Calculated properties

Calculations on RuNi$_2$Cu$_3$ [Pm, no. 6] ((010) plane strained biaxially by +2%) with HSEsol yield a theoretical energy gap of 0.00 eV.
Calculations on rokühnite (H$_4$FeO$_2$Cl$_2$) (uniaxially strained by +3% along [001], zero transverse strain) with r2SCAN meta-GGA (remark: doubtful: the cells may be in different spin or electronic states, so their differences needn't come from the stated change) yield a mean nearest-neighbour distance of 1.385 Å, a d$_{min}$(Fe–first shell) of 2.062 Å and a d$_{max}$ from Fe to its first coordination shell of 2.062 Å.
With HSE06 hybrid DFT, we obtain for LuCoF$_5$ [C2/c, no. 15] a maximum site-projected spin moment of 2.792 μ_B.
Calculations on CuAsSe$_4$ [C2/m, no. 12] with r2SCAN meta-GGA yield a theoretical energy gap of 0.00 eV.
With r2SCAN meta-GGA, we obtain for K$_2$CaPbI$_6$ [Fm$\bar{3}$m, no. 225] (remark: doubtful) a hole effective mass m$_h$* harmonically averaged over directions of 1.098 m0.
With PBEsol+DMFT, we obtain for Ti2WHf3 [P4/mmm] a largest long-lived d-shell local moment in the paramagnetic state of 0.452 μ_B, a largest instantaneous d-shell magnetic moment of 1.696 μ_B and a quasi-particle mass in units of the bare band mass of 1.196.
Calculations on VFeCoNi [Pmmm] with DFT-LDA yield an orbital magnetic moment of the most magnetic element of 0.041 μ_B, a ν (Hill average) of 0.265, a longitudinal acoustic velocity (polycrystalline average) of 6.980 km/s, a polycrystalline transverse sound velocity of 3.947 km/s and a Debye temperature Θ$_D$ from the average sound velocity of 599.6 K.
With r2SCAN meta-GGA, we obtain for TiAlTa$_2$O$_8$ [I$\bar{4}$, no. 82] an atomic volume of 10.0 Å³/atom.
With DFT (PBEsol), we obtain for NaCu$_2$VS$_4$ [P$\bar{4}$2m, no. 111] (ε_[110] = +2.4%, uniaxial) a CBM effective mass of 2.70 m0.
Calculations on RbAuF$_6$ [R$\bar{3}$, no. 148] with DFT (PBEsol) yield a stiffness matrix element C13 of 6.45 GPa, a stiffness matrix element C33 of 35.04 GPa, a stiffness matrix element C44 of 4.79 GPa, a ν (Hill average) of 0.283, a longitudinal acoustic velocity (polycrystalline average) of 2.213 km/s and a polycrystalline transverse sound velocity of 1.216 km/s.
With DFT (PBEsol), we obtain for Fe₆UGe₆ [P6/mmm, No. 191] a density ρ of 9.630 g/cm3, a mean nearest-neighbour distance of 2.491 Å, a lattice parameter along the a axis of 5.006 Å, a lattice constant c of 8.016 Å and a Fe-site bond length averaged over the 10 nearest neighbours of 2.513 Å.
With r2SCAN meta-GGA, we obtain for Pb$_4$CdS$_4$Te [I4/m, no. 87] (ε_[100] = +0.5%, uniaxial) a ΔE vs. the undeformed cell of 0.121 meV/atom and a uniaxial stress (tension positive) of 0.342 GPa.